DFT results

The Ca–Ge complex (CaZr–GeZr) in m-ZrO2 was studied in DFT-HSE06 (remark: the host may rearrange around Ca_Zr–Ge_Zr(0)), where its metastable (0/1-) level relative to the valence band maximum equals 1.72 eV and its metastable (0/1-) level's depth below the conduction band minimum equals 3.49 eV. Within DFT-HSE06, a Ba-on-K substitution (BaK) in cubic K2CsSb is found to have a (1+/0) level relative to the valence band maximum of 1.76 eV and a (1+/0) level's depth below the conduction band minimum of 0.01 eV. cubic Sn2Ag3Si3P6 [I-43m] was studied in DFT-r2SCAN, where its E_hull equals 0.0 meV per atom, its cohesive energy of the solid equals 3.70 eV atom⁻¹, its volumetric mass density equals 4.90 g/cc and its E_form (SOC) equals -0.165 eV atom⁻¹. Within DFT-HSE06, an In-on-Si substitution (InSi) in β-MoSi2 [P6222] is found to have a (0/1-) level relative to the valence band maximum of 0.00 eV and a (0/1-) level's depth below the conduction band minimum of 0.54 eV. Al vacancy in monoclinic GaAlO3 [C2/m] was studied in r2SCAN with HSE06 band edges, where its (2-/3-) level relative to the valence band maximum equals 2.77 eV and its (2-/3-) level's depth below the conduction band minimum equals 2.37 eV. A N-on-Te substitution (NTe) in defect chalcopyrite Ga2ZnTe4 was studied in r2SCAN+rVV10 with HSE06 band edges (remark: further charges may be stable), where its no. of unpaired electrons for defect charge 0 equals 1 and its no. of unpaired electrons for defect charge -1 equals 0.00. The (10-11) surface plane of hexagonal GaSr6N5 [P63/mcm] (terminated by half a plane of GaN over Sr) was studied in DFT-r2SCAN, where its surface energy γ equals 0.94 J/m². Zn on Y's site in cubic Y2O3 [Ia-3] was studied in PBE0 (remark: the host may rearrange around Zn_Y(+1); the host may rearrange around Zn_Y(+2)), where its (2+/1+) level relative to the valence band maximum equals 0.59 eV. Within DFT-HSE06, interstitial vanadium diffusion in orthorhombic HfO2 [Pca21] (polar orthorhombic, +2 charge state, unpaired electrons: 3) (remark: r2SCAN's barrier changed by +0.32 eV from the smaller supercell to the larger, so it may not be converged in the cell's size) is found to have a migration energy (E_m) parallel to [0 0 1] of 3.09 eV. Be on B's site in CuBS2 [I-42d] (in the growth that favours it most) was studied in r2SCAN with HSE06 band edges, where its energy of formation for net charge 0 with the electron chemical potential at the VBM equals 0.94 eV and its energy of formation for net charge -1 with the electron chemical potential at the VBM equals 1.07 eV. Within DFT-r2SCAN, the (10-1) surface plane of monoclinic NiHf2P [P21/m] (terminated by 2 Hf over NiP) is found to have a surface energy γ of 1.92 J/m². Ba2Ag2NiO2Se2 [I4/mmm] was studied in DFT-r2SCAN, where its heat of formation equals -1.46 eV atom⁻¹. The (011) surface plane of triclinic AlGa3O6 [P-1] (terminated by Ga over O) was studied in DFT-r2SCAN, where its outward shift δz of outer Ga atoms with respect to mid-slab equals -0.63 Å. Within r2SCAN+rVV10, the (10-1) surface plane of monoclinic La6AsTe3S2 [C2/m] (terminated by 3 La over AsTe3S2) is found to have an outward shift δz of outer La atoms with respect to mid-slab of -0.22 Å. Within DFT-r2SCAN, a neutral Sb-site vacancy (VSb) in tetragonal TiSb2 [I4/mcm] (Sb-rich) is found to have a ΔE_f without atomic relaxation of 2.38 eV and a net magnetic moment change Δμ of 0.0 μB. Within r2SCAN with HSE06 band edges, an Al-on-Zn substitution (AlZn) in monoclinic Mo2Zn3O9 [P21/m] (site 2a at 0 0 0) (remark: further charges may be stable) is found to have a no. of unpaired electrons for defect charge +1 of 0.00 and a no. of unpaired electrons for defect charge 0 of 1.